| Formula | Space group | Case | Theory | Remark | Energy relative to the most stable step site [eV] |
|---|---|---|---|---|---|
| Cu | Fm-3m, cubic | atomic bromine adsorbed on the (111) surface, unreconstructed (557) slab with close-packed, square-faceted steps and 12.4 Å terraces, 1 Br per 7.6 Å of step length, occupying a 3-fold fcc hollow at the step with 1 step-edge and 2 terrace Cu neighbors | PBEsol | not checked against measurements; on a coarse k-mesh; may be a saddle | 0.18 |